Formula  Case  Theory  Remark  Result
cyclo[C(C(C)(CH2))CCHC(CH3)(O)CHCH]_ad + O_ad → cyclo[C(C(C)(CH2))CCC(CH3)(O)CHCH]_ad + OH_ad on the (10-11) surface of Ru  -  harmonic transition-state theory on r2SCAN+rVV10//rev-vdW-DF2  the same calculation in rev-vdW-DF2 missed its lab check on barriers; the barrier may be too low, as DFT didn't follow the whole path  log10(kf/s⁻¹) at 200 °C, per site at unit coverages -4.2; log10(kf/s⁻¹) at 300 °C, per site at unit coverages -1.2; log10(kf/s⁻¹) at 400 °C, per site at unit coverages 1.0; common logarithm of the rate constant of the back reaction in s⁻¹ per site, at 300 °C and unit coverages 2.4
N2H4* decomposition to NH2NH* and H* on the (111) face of rhodium carrying 1.9 acetylacetonate groups per square nanometer  1.57 nm² cell, acac: acetylacetonate  harmonic transition-state theory on rev-vdW-DF2  this method missed its lab check on clean surfaces' barriers; the barrier may be too high, as the path starts above the reactants' lowest state  log10 k_fwd (s⁻¹) at 200 °C 2.4; log10 k_fwd (s⁻¹) at 300 °C 4.4; log10 k_fwd (s⁻¹) at 400 °C 5.8; common logarithm of the rate constant of the back reaction in s⁻¹ per site, at 300 °C and unit coverages 4.1
the reaction BH3* → BH2* + H* on Mo(110) precovered with 7.1 F per nm²  1.12 nm² cell  harmonic transition-state theory on RPBE//rev-vdW-DF2  the layer rearranges into a higher form than its reference, and a lower one may exist  log10 k_fwd (s⁻¹) at 200 °C 9.8; log10 k_fwd (s⁻¹) at 300 °C 10.5; log10 k_fwd (s⁻¹) at 400 °C 11.0; common logarithm of the rate constant of the back reaction in s⁻¹ per site, at 300 °C and unit coverages 10.0
the reaction AlH3I* → AlH3* + I* on Al-terminated θ-CuAl2(001)  -  harmonic transition-state theory on r2SCAN+rVV10//rev-vdW-DF2  the same calculation in rev-vdW-DF2 missed its lab check on barriers  log10 k_fwd (s⁻¹) at 200 °C 9.7; log10 k_fwd (s⁻¹) at 300 °C 10.2; log10 k_fwd (s⁻¹) at 400 °C 10.6; common logarithm of the rate constant of the back reaction in s⁻¹ per site, at 300 °C and unit coverages 10.8
dissociation of adsorbed TiI into adsorbed Ti and I on the Al-terminated γ-TiAl(110) surface  -  harmonic transition-state theory on rev-vdW-DF2  this method missed its lab check on barriers  log10 k_fwd (s⁻¹) at 200 °C 2.8; log10 k_fwd (s⁻¹) at 300 °C 4.5; log10 k_fwd (s⁻¹) at 400 °C 5.6; common logarithm of the rate constant of the back reaction in s⁻¹ per site, at 300 °C and unit coverages 11.8
reaction SiH2Cl2* → SiH2Cl* + Cl* on Si-terminated ZrSi2(021) (axes c < a < b)  -  harmonic transition-state theory on r2SCAN+rVV10//rev-vdW-DF2  the same calculation in rev-vdW-DF2 missed its lab check on barriers; DFT didn't follow the whole path  log10 k_fwd (s⁻¹) at 200 °C 10.1; log10 k_fwd (s⁻¹) at 300 °C 10.5; log10 k_fwd (s⁻¹) at 400 °C 10.7; common logarithm of the rate constant of the back reaction in s⁻¹ per site, at 300 °C and unit coverages -3.8; base-10 logarithm of the reactive sticking coefficient at 300 °C -2.1
the reaction Mo(OH)Cl4* → MoCl4* + OH* on Si-terminated Mo3Si(110)  -  harmonic transition-state theory on RPBE//rev-vdW-DF2  -  log10 k_fwd (s⁻¹) at 200 °C 10.6; log10 k_fwd (s⁻¹) at 300 °C 11.0; log10 k_fwd (s⁻¹) at 400 °C 11.3; common logarithm of the rate constant of the back reaction in s⁻¹ per site, at 300 °C and unit coverages 8.6
Co(PF3)4(a) → Co(PF3)3(a) + PF3(a) at the Si-terminated CoSi2(111) surface  -  harmonic transition-state theory on rev-vdW-DF2  this method missed its lab check on barriers; the surface itself rearranges; the saddle is mainly another motion than the bond's breaking  log10 k_fwd (s⁻¹) at 200 °C 7.3; log10 k_fwd (s⁻¹) at 300 °C 8.2; log10 k_fwd (s⁻¹) at 400 °C 8.8
H-transfer step from adsorbed BHCl2 to the Co(0001) surface, BHCl2* → BCl2* + H*  -  harmonic transition-state theory on rev-vdW-DF2  this method missed its lab check on barriers  log10 k_fwd (s⁻¹) at 200 °C 11.5; log10 k_fwd (s⁻¹) at 300 °C 12.0; log10 k_fwd (s⁻¹) at 400 °C 12.3; common logarithm of the rate constant of the back reaction in s⁻¹ per site, at 300 °C and unit coverages 12.3; base-10 logarithm of the reactive sticking coefficient at 300 °C 0.0
AlH2I* → AlHI* + H* on Al/Sc-terminated Al3Sc(111)  -  harmonic transition-state theory on rev-vdW-DF2  this method missed its lab check on barriers  log10 k_fwd (s⁻¹) at 200 °C 11.9; log10 k_fwd (s⁻¹) at 300 °C 11.9; log10 k_fwd (s⁻¹) at 400 °C 11.9; common logarithm of the rate constant of the back reaction in s⁻¹ per site, at 300 °C and unit coverages 8.9; base-10 logarithm of the reactive sticking coefficient at 300 °C 0.0
reaction TiBr4* + Si* → TiBr3* + SiBr* on Si-terminated C54-TiSi2(111)  -  harmonic transition-state theory on optB88-vdW//rev-vdW-DF2  the same calculation in rev-vdW-DF2 missed its lab check on barriers; the surface itself rearranges; the barrier may be too low, as DFT didn't follow the whole path  log10(kf/s⁻¹) at 200 °C, per site at unit coverages 8.2; log10(kf/s⁻¹) at 300 °C, per site at unit coverages 8.9; log10(kf/s⁻¹) at 400 °C, per site at unit coverages 9.5
CH2C(ads) → CH2(ads) + C(ads) on mixed-terminated (Ni/Si) NiSi(111)  -  harmonic transition-state theory on rev-vdW-DF2  this method missed its lab check on barriers; the saddle has no imaginary mode on a rigid slab  log10 k_fwd (s⁻¹) at 200 °C -10.2; log10 k_fwd (s⁻¹) at 300 °C -6.1; log10 k_fwd (s⁻¹) at 400 °C -3.2
decomposition C2H2* → CHC* + H* over Si-terminated IrSi(011), indexed with b < a < c  -  harmonic transition-state theory on r2SCAN+rVV10//rev-vdW-DF2  the same calculation in rev-vdW-DF2 missed its lab check on barriers  log10 k_fwd (s⁻¹) at 200 °C -0.6; log10 k_fwd (s⁻¹) at 300 °C 1.9; log10 k_fwd (s⁻¹) at 400 °C 3.7; common logarithm of the rate constant of the back reaction in s⁻¹ per site, at 300 °C and unit coverages 4.5; base-10 logarithm of the reactive sticking coefficient at 300 °C 0.0
reaction AlH3(N(CH3)3)* → AlH3* + N(CH3)3* on Al-terminated RuAl(100) precovered with 14.9 Al per nm²  periodic surface cell of 1.07 square nanometres  harmonic transition-state theory on r2SCAN+rVV10//rev-vdW-DF2  the same calculation in rev-vdW-DF2 missed its lab check on clean surfaces' barriers; a bond is so stretched that an adsorbate may be little more than its pieces; an adsorbed state may be short-lived; the barrier may be far too high, as the path may not begin at the reactant's lowest pose; the layer is metastable; only an estimate, as no saddle converged; may be too fast, as any rise to the separated fragments isn't counted  log10 k_fwd (s⁻¹) at 200 °C 6.7; log10 k_fwd (s⁻¹) at 300 °C 7.9; log10 k_fwd (s⁻¹) at 400 °C 8.8
the reaction SiH4* + F* → SiH3* + HF* on Mo/Si-terminated tetragonal MoSi2(110)  -  harmonic transition-state theory on rev-vdW-DF2  this method missed its lab check on barriers  log10(kf/s⁻¹) at 200 °C, per site at unit coverages 1.1; log10(kf/s⁻¹) at 300 °C, per site at unit coverages 3.1; log10(kf/s⁻¹) at 400 °C, per site at unit coverages 4.5; common logarithm of the rate constant of the back reaction in s⁻¹ per site, at 300 °C and unit coverages 11.6
the reaction Ta(N(CH3)2)* + H* → Ta* + HN(CH3)2* on Al-terminated Al3Ta(110)  -  harmonic transition-state theory on rev-vdW-DF2  this method missed its lab check on barriers; the saddle is only one stage's, and another may be higher; DFT didn't follow the whole path  log10(kf/s⁻¹) at 200 °C, per site at unit coverages -0.2; log10(kf/s⁻¹) at 300 °C, per site at unit coverages 2.0; log10(kf/s⁻¹) at 400 °C, per site at unit coverages 3.5; common logarithm of the rate constant of the back reaction in s⁻¹ per site, at 300 °C and unit coverages 7.6
CHNH* → CNH* + H* on Si-terminated HfSi(210) (b < c < a)  -  harmonic transition-state theory on r2SCAN+rVV10//rev-vdW-DF2  the same calculation in rev-vdW-DF2 missed its lab check on barriers  log10 k_fwd (s⁻¹) at 200 °C 5.6; log10 k_fwd (s⁻¹) at 300 °C 7.1; log10 k_fwd (s⁻¹) at 400 °C 8.1; common logarithm of the rate constant of the back reaction in s⁻¹ per site, at 300 °C and unit coverages 9.6
reaction Rh(Me-amd)(CO)2* → Rh(CH3NC(CH3)NCH2)(CO)2* + H* on Al/Rh-terminated RhAl(110)  Me-amd: N,N'-dimethylacetamidinate  harmonic transition-state theory on optB88-vdW//rev-vdW-DF2  the same calculation in rev-vdW-DF2 missed its lab check on barriers  log10 k_fwd (s⁻¹) at 200 °C 5.3; log10 k_fwd (s⁻¹) at 300 °C 6.8; log10 k_fwd (s⁻¹) at 400 °C 7.9; common logarithm of the rate constant of the back reaction in s⁻¹ per site, at 300 °C and unit coverages 5.5; base-10 logarithm of the reactive sticking coefficient at 300 °C 0.0
CH2NH2(a) → CH2(a) + NH2(a) at the Si-terminated TaSi2(10-12) surface  -  harmonic transition-state theory on r2SCAN+rVV10//rev-vdW-DF2  the same calculation in rev-vdW-DF2 missed its lab check on barriers  log10 k_fwd (s⁻¹) at 200 °C 0.6; log10 k_fwd (s⁻¹) at 300 °C 2.9; log10 k_fwd (s⁻¹) at 400 °C 4.6
surface reaction (CH3)2NNH2(ads) → CH3N(CH2)NH2(ads) + H(ads) on the Mo/N-terminated (001) plane of β-Mo2N  -  harmonic transition-state theory on optB88-vdW//rev-vdW-DF2  the same calculation in rev-vdW-DF2 missed its lab check on barriers  log10 k_fwd (s⁻¹) at 200 °C 6.3; log10 k_fwd (s⁻¹) at 300 °C 7.3; log10 k_fwd (s⁻¹) at 400 °C 8.1; common logarithm of the rate constant of the back reaction in s⁻¹ per site, at 300 °C and unit coverages 2.4; base-10 logarithm of the reactive sticking coefficient at 300 °C 0.0
*CH3N(CH3)CH2C(CH3)(O)O + *O → *CH3N(CH3)CHC(CH3)(O)O + *OH on Cu(111)  -  harmonic transition-state theory on rev-vdW-DF2  this method missed its lab check on barriers  log10(kf/s⁻¹) at 200 °C, per site at unit coverages 4.8; log10(kf/s⁻¹) at 300 °C, per site at unit coverages 6.5; log10(kf/s⁻¹) at 400 °C, per site at unit coverages 7.7; common logarithm of the rate constant of the back reaction in s⁻¹ per site, at 300 °C and unit coverages 5.7
the reaction Ni(CH3N(CH2)CH2CH2N(CH3)CH3)* → Ni* + CH3N(CH2)CH2CH2N(CH3)CH3* on Al/Ni-terminated NiAl(110)  -  harmonic transition-state theory on rev-vdW-DF2  this method missed its lab check on barriers; the saddle has no imaginary mode on a rigid slab; DFT didn't follow the whole path  log10 k_fwd (s⁻¹) at 200 °C 4.0; log10 k_fwd (s⁻¹) at 300 °C 5.5; log10 k_fwd (s⁻¹) at 400 °C 6.6; common logarithm of the rate constant of the back reaction in s⁻¹ per site, at 300 °C and unit coverages 10.2
reaction Ir(EtCp)(chd)* + H* → Ir(chd)* + EtCpH* on Ir(111)  EtCpH: 1-ethylcyclopentadiene, chd: 1,3-cyclohexadiene  harmonic transition-state theory on rev-vdW-DF2  this method missed its lab check on barriers; the path may rise further; only an estimate, as no saddle converged  log10(kf/s⁻¹) at 200 °C, per site at unit coverages -0.8; log10(kf/s⁻¹) at 300 °C, per site at unit coverages 1.7; log10(kf/s⁻¹) at 400 °C, per site at unit coverages 3.4; common logarithm of the rate constant of the back reaction in s⁻¹ per site, at 300 °C and unit coverages -19.1
reaction HiPr-amd* → iPr-amd* + H* on Co/Si-terminated CoSi(100)  HiPr-amd: N,N'-diisopropylacetamidine, iPr-amd: N,N'-diisopropylacetamidinate  harmonic transition-state theory on RPBE//rev-vdW-DF2  the reactant is unbound in this method, so this means little  log10 k_fwd (s⁻¹) at 200 °C 10.4; log10 k_fwd (s⁻¹) at 300 °C 11.0; log10 k_fwd (s⁻¹) at 400 °C 11.5
reaction Al(CH3CH(CH2)CH3)3* + Co(tmeda)Cl2* → Al(CH3CH(CH2)CH3)3Cl* + Co(tmeda)Cl* on Al/Co-terminated CoAl(110)  tmeda: tetramethylethylenediamine  harmonic transition-state theory on rev-vdW-DF2  this method missed its lab check on barriers; only an estimate, as no saddle converged  log10(kf/s⁻¹) at 200 °C, per site at unit coverages 8.9; log10(kf/s⁻¹) at 300 °C, per site at unit coverages 8.9; log10(kf/s⁻¹) at 400 °C, per site at unit coverages 8.9; common logarithm of the rate constant of the back reaction in s⁻¹ per site, at 300 °C and unit coverages 5.6
O-transfer step from adsorbed OOH to the W(110) surface, OOH* → OH* + O*  -  harmonic transition-state theory on optB88-vdW//rev-vdW-DF2  the same calculation in rev-vdW-DF2 missed its lab check on barriers; the saddle is mainly another motion than the bond's breaking  log10 k_fwd (s⁻¹) at 200 °C 12.2; log10 k_fwd (s⁻¹) at 300 °C 12.2; log10 k_fwd (s⁻¹) at 400 °C 12.2; common logarithm of the rate constant of the back reaction in s⁻¹ per site, at 300 °C and unit coverages -34.2
dissociation of adsorbed CH3CCH into CH3CC* and H* on Si-terminated Mo5Si3(110)  -  harmonic transition-state theory on optB88-vdW//rev-vdW-DF2  the same calculation in rev-vdW-DF2 missed its lab check on barriers  log10 k_fwd (s⁻¹) at 200 °C -1.6; log10 k_fwd (s⁻¹) at 300 °C 1.0; log10 k_fwd (s⁻¹) at 400 °C 2.9; common logarithm of the rate constant of the back reaction in s⁻¹ per site, at 300 °C and unit coverages 2.1; base-10 logarithm of the reactive sticking coefficient at 300 °C 0.0